First-principles data

## adsorbed AlH(CH<sub>3</sub>) on Al-terminated Al<sub>3</sub>Ti(110) carrying 15.0 pre-adsorbed F per nm², surface cell area 1.4 nm²
rev-vdW-DF2 results
remark: this method missed its lab check on clean surfaces; the surface itself rearranges; the layer has a lower arrangement that the search missed; may include a further rebuilding of the surface
formation energy (against Al(s) and CH4(g)): -0.24 eV

## bixbyite In<sub>2</sub>O<sub>3</sub>, B<sub>In</sub>, In site with C2 symmetry, charge state +2, B relaxed off-site
PBEsol results
distance from B to O (the nearest O among the neighbors of B and of its starting site): 1.46 Å
stretching force constant between B and O (the nearest O among the neighbors of B and of its starting site): 12.9 eV/Å²
distance from B to O (the 2nd nearest O among the neighbors of B and of its starting site): 1.49 Å
stretching force constant between B and O (the 2nd nearest O among the neighbors of B and of its starting site): 11.3 eV/Å²
distance from B to O (the 3rd nearest O among the neighbors of B and of its starting site): 1.52 Å
stretching force constant between B and O (the 3rd nearest O among the neighbors of B and of its starting site): 6.3 eV/Å²

## gaseous BiH2, name: bismuth dihydride
binary-encounter-Bethe (BEB) theory on G0W0 levels//ωB97X-D3(BJ) results
remark: not checked against measurements
total electron-impact ionization cross section at 10 eV: 0.312 Å²
total electron-impact ionization cross section at 12 eV: 1.00 Å²
total electron-impact ionization cross section at 15 eV: 2.35 Å²
total electron-impact ionization cross section at 20 eV: 3.93 Å²
total electron-impact ionization cross section at 30 eV: 5.65 Å²
total electron-impact ionization cross section at 50 eV: 6.33 Å²

## fourth transition state in the aqueous oxidation of the Ge-Si bond of Ge(OH)3-SiH3 (a cluster model of SiGe) by H2O2 with HF, 3 further explicit waters, etchant at 1 mol/L, its parts already together, multistep oxidation; at this point: Ge-O forms, O-O breaks and 2 H transfers
ωB97M-V/SMD//B3LYP-D4 results
intrinsic atomic orbital charge on the central Ge: 0.96 e
intrinsic atomic orbital charge on the leaving Si: 1.09 e
Ge-O Wiberg bond order (forming bond): 0.34

## interstitial O near the interface of amorphous SiO2 on amorphous InGaZnO4, 4.7 Å into the amorphous InGaZnO4 from interface 1, bonded to 1 In + 1 O + 1 Zn at charge +2, bonded to 1 Ga + 1 In + 1 Zn at charge -2, Fermi level at the VBM of amorphous InGaZnO4, against O2 molecules
HISS results
remark: one site in one model; not converged with the cell's size; not checked against measurements
formation energy (charge +2): -2.38 eV
formation energy (charge -1): 4.21 eV
formation energy (charge -2): 6.00 eV

## non-crystalline In-Ga oxide of metal composition In:Ga = 3:1, O atom (bonded to 2 In and 1 Ga; 3.05 Å from the defect) at interstitial H (charge -1; as H on metal; nearest metals In at 1.7 Å, In at 2.0 Å, In at 3.0 Å, In at 3.3 Å and In at 3.4 Å)
r2SCAN results
remark: such values missed their lab check; a learned potential made the glass; usually not the lowest form at this charge
quadrupole coupling C_Q of ¹⁷O: 4.77 MHz
field-gradient asymmetry η: 0.49

## interstitial C near the interface of nitrided SiO<sub>2</sub> on 4H-SiC(11-20), d = 7.3 Å into 4H-SiC (interface 2), q = +2: 1 C + 2 Si bonded, q = -2: 1 C + 3 Si bonded
HSE06 results
remark: one site in one model
net spin moment (charge state 0): 2 μB
length of the C atom's shortest bond, to C (charge state 0): 1.358 Å
intrinsic atomic orbital (IAO) charge of the C atom (charge state 0): -0.61 e
largest Hirshfeld spin of one atom, on C (charge state 0): 0.54 μB

## cubic AlP, Rh<sub>Al</sub>
r2SCAN results
remark: this charge state isn't settled
distance from the Rh atom to its nearest neighbour, P (charge 0): 2.30 Å
displacement of the Rh atom from the lattice site (charge 0): 0.22 Å
distance from the Rh atom to its nearest neighbour, P (charge -1): 2.35 Å
displacement of the Rh atom from the lattice site (charge -1): 0.01 Å

## m-ZrO<sub>2</sub>, N<sub>O</sub>–Ca<sub>Zr</sub> complex, charge +3, at a 3-fold site of O, C1 symmetry, local vibrational mode: the highest of 3, mainly a stretch of O-N
r2SCAN results
remark: its lab check passed, but had no case like this; the structure may be metastable in r2SCAN
isotope shift of the harmonic wavenumber (¹⁵N in place of ¹⁴N at the defect's N): -25.8 cm-1
isotope shift of the harmonic wavenumber (¹⁸O in place of ¹⁶O at an O 1.24 Å from the defect's N): -32.3 cm-1

## sublimation Cu2(C6H6F9O3P)4(O2CCF3)2(s) → Cu2(C6H6F9O3P)4(O2CCF3)2(g) (C6H6F9O3P has SMILES FC(F)(F)COP(OCC(F)(F)F)OCC(F)(F)F), ordered model of a disordered molecular solid, P21/c symmetry, primitive-cell Z = 2
r2SCAN-D4//rev-vdW-DF2 results
remark: the same calculation in rev-vdW-DF2 missed its lab check on differences between like compounds
static sublimation energy (no vibrations): 220.0 kJ/mol
sublimation enthalpy at 298 K: 214.2 kJ/mol
D4 dispersion part of the static sublimation energy: 131.5 kJ/mol

## wurtzite AlN, P<sub>Al</sub>, net spin moment: 1 μB for charge +1, 0 μB for charge 0, metastable defect configuration for charge 0
DD-r2SCAN results
remark: one charge is never the lowest (negative U); such values missed their lab check
vertical emission energy if radiative (electron capture at charge +1): 0.21 eV
vertical photoionization energy (electron release from charge 0): 4.71 eV
vertical emission energy if radiative (hole capture at charge 0): 1.93 eV
vertical photoionization energy (hole release from charge +1): 6.44 eV

## Ta(110) (clean surface), ordered monolayer of the carboxylic acid C12H25NO2 (R-COOH → RCOO* + ½ H2, R = 11-aminoundecyl), molecules packed at 5.21 per nm², 2 to a cell
BEEF-vdW on rev-vdW-DF2 geometries results
remark: not checked against measurements; a carboxylate has bent over, and binds through its carbon too
reaction energy per molecule (from the uncoated surface and the gas, negative if favourable): -3.46 eV

## otherwise H-covered Si(110), band of the bend of SiH bonded to three Si (the lower in wavenumber of 2 such; 2 modes per cell) at the reacting site after the step Ge2H6(g) → GeH3* + GeH3* (at two bonded surface atoms (bare Si and bare Ge)), 1.3 nm² cell
rev-vdW-DF2 results
remark: the product may have lower forms
harmonic wavenumber (intensity-weighted mean): 590 cm-1

## wurtzite GaN with Lu on 33.3% of the cation sites, (0001) film at -3% biaxial strain, one quasi-random Ga32Lu16N48 cell, lowest unconstrained path found for polarization reversal in 48 formula units
LDA results
remark: not checked against measurements
switching barrier: 83.5 meV per formula unit

## amorphous In-Ga-Zn oxide (In:Ga:Zn = 1:1:2), Ga atom (bonded to 4 O; 3.48 Å from the defect) at interstitial H (charge -1; as H on metal; nearest metals Zn at 1.6 Å, Ga at 1.7 Å, Ga at 3.5 Å, In at 3.5 Å and In at 3.6 Å)
LAK on r2SCAN geometries results
remark: such values missed their lab check; a learned potential made the glass; usually not the lowest form at this charge
quadrupole coupling C_Q of ⁷¹Ga: 19.9 MHz

## H2O2 adsorbed on α-cristobalite SiO2(101) with 4.9 F per nm², coverage 0.61 per nm², intact
RPBE-D3//r2SCAN+rVV10 results
remark: not checked against measurements
adsorption energy (negative if bound): -0.26 eV

## a Si dangling bond (backed by two Si and one O) with added S near the interface of SiO2 on Si0.75Ge0.25(001) strained to Si, 0.8 Å into the Si0.75Ge0.25 from interface 2
HSE06 results
remark: one site in one model; the passivant also bonds to other atoms
net spin moment (charge state +1): 0.00 μB
length of the S atom's shortest bond, to Si (charge state +1): 2.131 Å
intrinsic atomic orbital (IAO) charge of the S atom (charge state +1): -0.27 e

## hydroxylated anatase TiO<sub>2</sub>(001) surface with a terminal OH density of 4.7 nm⁻², reaction O-H* + O-Ti(OtBu)3* → (O)2Ti(OtBu)2* + tBuOH (later ligand exchange; following O-H* + Ti(OtBu)4 → O-Ti(OtBu)3* + tBuOH; the grafted Ti is bonded to one O and one OH of the surface), 1.28 nm² surface cell
r2SCAN+rVV10 results
remark: this method missed its lab check on barriers; the path ends above the lowest product, and the step's own rise may be far lower
overall barrier (largest rise from any state to a later one, desorption included): 1.59 eV

## the reaction CH3CH(CH2)NCHCH* → CH3C(CH2)NCHCH* + H* on Ni/Si-terminated NiSi(010) (axes b < a < c)
harmonic transition-state theory on r2SCAN+rVV10//rev-vdW-DF2 results
remark: the same calculation in rev-vdW-DF2 missed its lab check on barriers
log10 of the forward rate constant in s⁻¹ (200 °C): 4.5
log10 of the forward rate constant in s⁻¹ (300 °C): 6.0
log10 of the forward rate constant in s⁻¹ (400 °C): 7.1
log10 of the backward rate constant in s⁻¹ (300 °C, per site at unit coverages): 6.2

## non-crystalline In-Ga oxide of metal composition In:Ga = 1:5, O atom (bonded to 3 Ga; 2.92 Å from the defect) at interstitial H (charge -1; as a hydroxyl; nearest metals Ga at 2.4 Å, Ga at 2.6 Å, Ga at 2.7 Å, Ga at 2.7 Å and Ga at 2.8 Å)
HSE06 on r2SCAN geometries results
remark: such values missed their lab check; a learned potential made the glass; metals trap two of the electrons, and in HSE06 such forms are almost never as stable as charge +1; the sign means little, as η is near 1
quadrupole coupling C_Q of ¹⁷O: -5.53 MHz

## AbC AbC-stacked SnSSe/ZrS<sub>2</sub> heterobilayer with SnSSe on top, ordered Se-Sn-S from the bottom, stacking notation starts at the bottom, capitals mark anions, common in-plane lattice imposed on the layers
rev-vdW-DF2 results
remark: not checked against measurements; sensitive to the choice of valence shells
interlayer spacing between the facing atomic planes: 3.002 Å

## gas-phase CO elimination from rearranged Co(SiH<sub>3</sub>)(CO)⁺ yielding Co(SiH<sub>3</sub>)⁺
ωB97M-V//ωB97X-D3(BJ) results
remark: not checked against measurements; spin-contaminated
dissociation energy at 0 K: 1.32 eV

## cristobalite-like GeSe<sub>2</sub> (I-42d, No. 122), Ti<sub>i</sub>, each chemical potential set to the energy per atom of the pure element
r2SCAN+rVV10 with HSE06 band edges results
remark: a lower state may be missing; not checked against measurements
formation energy with Fermi level in mid gap: -0.34 eV
most stable charge with Fermi level in mid gap: 1 e

## amorphous oxide with a metal composition of In:Ga:Zn = 2:3:1, O atom (bonded to 2 In, 1 Ga and 1 Zn; 2.94 Å from the defect) at interstitial H (charge +1; as a hydroxyl; nearest metals Ga at 2.3 Å, Ga at 2.6 Å, In at 2.6 Å, In at 3.0 Å and Ga at 3.0 Å)
r2SCAN results
remark: such values missed their lab check; a learned potential made the glass
quadrupole coupling C_Q of ¹⁷O: -2.29 MHz
field-gradient asymmetry η: 0.83

## elementary step *SiI<sub>3</sub>CH<sub>3</sub> → *SiI<sub>2</sub>CH<sub>3</sub> + *I on tetragonal-phase MoSi<sub>2</sub>(110) with mixed Mo/Si termination
optB88-vdW//rev-vdW-DF2 results
remark: the same calculation in rev-vdW-DF2 missed its lab check; the saddle has no imaginary mode on a rigid slab; the barrier may be too low, as DFT didn't follow the whole path; an earlier saddle may be higher
activation barrier from the adsorbed reactant: 0.32 eV
energy of the transition state relative to the gas-phase reactant: -2.62 eV

## ScAl<sub>3</sub> (Pm-3m, No. 221), random substitution of aluminum by copper, 5.8 defects per 100 lattice sites, i.e. 8% of the Al sublattice
r2SCAN on PBEsol geometries results
density of states at the Fermi level: 0.31 states/(eV atom)

## gaseous Mo(NH2)3Cl
PW6B95-D3(BJ)//ωB97X-D3(BJ) results
energy of the singlet relative to the triplet: 10.7 kJ/mol

## Si(110) (rest of the surface covered with H), reaction Ge2H5* + H* → GeH2* + GeH4(g) (elimination from an adsorbed fragment; the group's GeH3 leaves with the other site's H, and its Ge atom bonds to that site) at two bonded surface atoms (Ge-Ge2H5 and Ge-H), 1.25 nm² supercell
transition-state theory on r2SCAN+rVV10 results
remark: not checked against measurements; the saddle may be that of another motion
log10 of the rate constant of crossing the barrier in s⁻¹ (400 °C): -2.2
log10 of the rate constant of crossing the barrier in s⁻¹ (600 °C): 1.6
log10 of the rate constant of crossing the barrier in s⁻¹ (800 °C): 4.1
log10 of the rate constant of crossing the barrier in s⁻¹ (1000 °C): 5.7

## Al (Fm-3m, No. 225), random substitution of aluminum by tantalum, concentration of 5.8 per 100 host sites
PBEsol results
density: 3.68 g/cm³
volume change from the perfect crystal with as many sites (uncertain by 0.5 points or more): -0.3 %

## the reaction CC(O)CCO* → CC(C)O* + CO* on Ir(100)
rev-vdW-DF2 results
remark: not checked against measurements
reaction energy (each species adsorbed separately): -0.70 eV

## CH<sub>3</sub>CH<sub>2</sub>CH<sub>3</sub>* → CH<sub>3</sub>CH<sub>2</sub>CH<sub>2</sub>* + H* step on the (101) face of Al/Cu-terminated θ-CuAl<sub>2</sub>
RPBE//rev-vdW-DF2 results
energy of the transition state relative to the gas-phase reactant: 2.00 eV

## ZnO(10-10) (wurtzite, clean surface), Cl atom (bonded to Mo) of intact adsorbed MoO2Cl2, at a coverage of 0.75/nm²
r2SCAN+rVV10 results
remark: partly dissociated, with a bond stretched by over 18%; at best metastable, as a reacted form is lower
bond length Cl-Mo: 2.27 Å
height above the adsorbate-free surface's top heavy atom: 3.3 Å